DFT results

Compound; Case; Theory; Remark; log10 of the Eyring rate constant per bond (s⁻¹) in pure water at 80 °C; log10 of the Eyring rate constant per bond (s⁻¹) in pure water at 160 °C
hydrolysis of the Ga–P bond in the GaP cluster model Ga(OH)2(H2O)-PH2 by H2O in aqueous solution; 1 further explicit water, in pure water, hydrolysis; DLPNO-CCSD(T)/CBS//B3LYP-D4 plus ωB97M-V/SMD solvation; "this method missed its lab check; the change with temperature is unreliable; the metal has fewer neighbors than in many solids, so may react far more easily than its film; the metal may hold too few waters; ωB97M-V's barriers on metals are below measured ones"; -0.4; 0.6